Task: estimate the PBEsol result for C in Fmmm (+2% uniaxial strain along [100]).
Answer: calculated band gap 0.0 eV
In the lab, C (diamond, Fd-3m) shows a band gap of 5.45 eV (undoped).

Q: What does LDA give for Ru2CoNi in P-6m2?
A: The calculated band gap is 0.0 eV.

Task: estimate the SCAN result for TaWC2 in P-6m2.
Answer: calculated band gap 0.0 eV

Task: estimate the HSE06@PBE result for LaYGa2O6 in P4/mmm (at 3 GPa).
Answer: calculated band gap 4.8 eV

Q: What does GW (G0W0 from PBE) give for ZrPtSi in F-43m (on the lattice of TiPtSi)?
A: The calculated band gap is 1.9 eV.

Task: estimate the PBE result for SnSi2O6 in C222 (remark: doubtful).
Answer: calculated band gap 3.2 eV

Task: estimate the HSE06 result for TiSiO4 in Cmmm.
Answer: calculated band gap 2.6 eV

Q: What does r²SCAN give for Hf5CN4 in R-3m (-2.4% biaxial strain in the (0001) plane)?
A: The calculated band gap is 0.0 eV.

Task: estimate the PBE result for RbF in Pm-3m.
Answer: calculated band gap 5.9 eV
In the lab, RbF (rock salt, Fm-3m) shows a band gap of 10.3 eV (mostly low-temperature values).

Q: What does LDA give for Ta2TiCN2 in Amm2?
A: The calculated band gap is 0.0 eV.

Task: estimate the HSE06 result for ordered In0.5Al0.5N in P3m1.
Answer: calculated band gap 2.0 eV
In experiments on In0.5Al0.5N (alloy, wurtzite, P63mc), the optical gap is 2.56 eV (film, sputtered on sapphire, degenerate n-type 10^20-10^21 cm-3, Burstein-Moss shifted).

Task: estimate the PW91 result for Pd4Se3S5 in R3 (+1.6% biaxial strain in the (0001) plane, other dimensions held).
Answer: calculated band gap 0.0 eV